Calculated properties

compound; functional; EST [eV]; migration energy Em [eV]; photoionization energy of the trapped carrier [eV]
hole polaron in rutile-type SnO₂ strained by −2% and +3%; PBEsol+U; 0.895; 0.475; 2.37
a hole in corundum Ga2O3 at strains of −1% and +1%; PBEsol with a tuned U; 0.502; 0.407; 2.14